Computed values

1. Zr2PtNiSn2 in R3m, neutral Ni-on-Sn antisite defect (10-fold site), 24-atom cell: PBEsol mean outward shift of the defect site's first shell of neighbours -0.036 Å, largest shift of a host atom 0.094 Å
2. CaIn in I4/mmm, neutral In-on-Ca antisite (12-fold site), 32-atom cell: PBEsol mean outward shift of the defect site's first shell of neighbours -0.058 Å, largest shift of a host atom 0.096 Å
3. Ga5AlN6 in Cm, neutral Al-on-Ga antisite (site 1 of 5), 24-atom cell: PBE mean outward shift of the defect site's first shell of neighbours -0.050 Å, largest shift of a host atom 0.054 Å
4. ordered Al0.25Ga0.75As0.25P0.75 in R3m, neutral vacant Ga site, 32-atom cell: PBEsol mean outward shift of the defect site's first shell of neighbours -0.161 Å, largest shift of a host atom 0.369 Å
5. ordered Hf1.5Ti1.5CN2 in Cm, neutral vacant Ti site (next to 2 C and 4 N), 36-atom cell: r2SCAN mean outward shift of the defect site's first shell of neighbours 0.107 Å, largest shift of a host atom 0.173 Å
6. Ga2Al2N3As in P3m1, neutral vacant Ga site (next to 4 N), 32-atom cell: PBE mean outward shift of the defect site's first shell of neighbours 0.006 Å, largest shift of a host atom 0.799 Å
7. ordered Cd0.5Hg0.25Zn0.25Se in P3m1, neutral vacant Se site (next to 1 Cd and 3 Hg), 32-atom cell: PBE mean outward shift of the defect site's first shell of neighbours -0.099 Å, largest shift of a host atom 1.129 Å
8. ordered Ba0.5Sr0.5PtSb3 in C2, neutral vacant Pt site (site 1 of 2), 30-atom cell: PBE mean outward shift of the defect site's first shell of neighbours 0.004 Å, largest shift of a host atom 0.186 Å